## *HCOOH → *CHOH + *O on CO*-precovered Mo(110), 10.7 CO* nm⁻², slab area 1.12 × 10⁻¹⁴ cm² per cell
r2SCAN+rVV10//rev-vdW-DF2 results
remark: not checked against measurements
energy change of the surface reaction, each species adsorbed on its own: -0.70 eV

## reaction Si2H6* + Cl* → SiH3SiH2* + HCl* on Ru/Si-terminated CsCl-type RuSi(110) precovered with 7.2 Cl per nm², slab area 0.97 × 10⁻¹⁴ cm² per cell
RPBE//rev-vdW-DF2 results
remark: not checked against measurements; the surface itself rearranges; the layer rearranges into a higher form than its reference, and a lower one may exist; an adsorbed state may be short-lived; an adsorbate has partly split
energy change of the surface reaction, each species adsorbed on its own: 0.46 eV

## Ta(110) with 3.3 F/nm² on the terrace, etch step *TaOF + *F → TaOF2(g) (the Ta is an adatom, and takes F from the terrace), periodic surface cell, 1.23 nm² in area
rev-vdW-DF2//r2SCAN+rVV10 results
remark: not checked against measurements; its electronic state is in doubt
ΔE to the adsorbed final state, prior to desorption: 0.83 eV
ΔE_rxn with the product adsorbed in its lowest-energy form found: 0.23 eV

## dissociation of adsorbed Mo(C₆H₆)₂ into adsorbed Mo(C₆H₆) and C₆H₆ on Si-terminated hexagonal MoSi₂(10-11)
RPBE//rev-vdW-DF2 results
remark: this method puts whole depositions too far uphill
energy change of the surface reaction, each species adsorbed on its own: -1.85 eV

## ZrI₂* dissociation to ZrI* + I* on the (110) face of Al-terminated D0₂₃ (ZrAl3-type) ZrAl₃
rev-vdW-DF2 results
remark: this method puts whole depositions too far uphill
energy change of the surface reaction, each species adsorbed on its own: 0.10 eV

## glassy ZnSnO₃, reaction Sn-O + H2O → Sn-OH + H-O of one molecule with one Sn-O bond, 2 typical bonds, averaged
rev-vdW-DF2 on r2SCAN+rVV10 geometries results
remark: the same calculation in r2SCAN+rVV10 missed its lab check on reaction energies; a learned potential made the glass; the search is unsure in glasses with a metal; many such bonds gave no path; at some sites the attacked bond doesn't fully break
ΔE_rxn (vs. free molecule + empty glass, negative = favourable): 1.09 eV

## reaction cod* → cyclo[CCH2CH2CHCHCH2CH2CH]* + H* on Al/Cu-terminated θ-CuAl2(101), cod: 1,5-cyclooctadiene
rev-vdW-DF2 results
remark: not checked against measurements
energy change of the surface reaction, each species adsorbed on its own: -0.10 eV

## the reaction Ni(CO)4* → Ni(CO)3* + CO* on Al/Ni-terminated NiAl(110) precovered with 12.8 Al per nm², 0.94 nm² cell
rev-vdW-DF2 results
remark: this method puts whole depositions too far uphill; the surface itself rearranges; an adsorbed state may be short-lived
energy change of the surface reaction, each species adsorbed on its own: -0.34 eV

## amorphous Al2SiO5, reaction Si-O + HCl → Si-Cl + H-O of one molecule with one Si-O bond, at one 1.6 Å bond picked for a low transition state, with the attacked Si bonded to 4 O, and the leaving O to 1 Si and 1 Al at an angle of 115° to the bond
PBE0-D3(BJ) on r2SCAN+rVV10 geometries results
remark: the same calculation in r2SCAN+rVV10 missed its lab check on reaction energies; a learned potential made the glass; other bonds change too; the search is unsure in glasses with a metal; the molecule falls apart with no barrier; the attacked bond doesn't fully break
ΔE_rxn (vs. free molecule + empty glass, negative = favourable): 0.34 eV

## SiCl₂OCH(CH₃)₂(ads) → SiClOCH(CH₃)₂(ads) + Cl(ads) on Ti₅Si₃(0001) with mixed Si/Ti termination
rev-vdW-DF2 results
remark: not checked against measurements; the program warned about an electronic state
energy change of the surface reaction, each species adsorbed on its own: -1.41 eV

## hydroxylated α-Al₂O₃(0001) with 15.3 bridging OH/nm², reaction O-H* + Ga2Cl6 → O-Ga2Cl5* + HCl (first ligand exchange), slab model with a 1.37 nm² lateral cell
ωB97M-V//r2SCAN+rVV10 results
remark: not checked against measurements
energy of reaction from isolated reactants to isolated products, at the best site identified: -1.76 eV

## reaction Al(Me-amd)I* → AlI* + Me-amd* on Al-terminated Ni2Al3(10-11), Me-amd: N,N'-dimethylacetamidinate
r2SCAN+rVV10//rev-vdW-DF2 results
remark: this method puts whole depositions too far uphill
energy change of the surface reaction, each species adsorbed on its own: 0.05 eV